Computed values

Calculations on Cs2SeF2Cl4 (No. 139) with AM05 yield a computed largest energy gap near the Fermi level of 2.526 eV and a computed E_LUMO − E_HOMO of 2.526 eV.
With BEEF-vdW, we obtain for a neutral rubidium-on-cesium antisite in GaRbCs2F6 (No. 225) (40-atom simulation cell) a computed largest energy gap near the Fermi level of 6.544 eV and a computed E_LUMO − E_HOMO of 6.544 eV.
With HSE06, we obtain for AlGa4As3Sb2 (No. 8) a computed largest energy gap near the Fermi level of 0.361 eV and a computed E_LUMO − E_HOMO of 0.361 eV.
With GAM, we obtain for a neutral potassium vacancy in ZnKSb (No. 187) (24-atom simulation cell) a computed largest energy gap near the Fermi level of 0.244 eV and a computed E_LUMO − E_HOMO of 0.000 eV.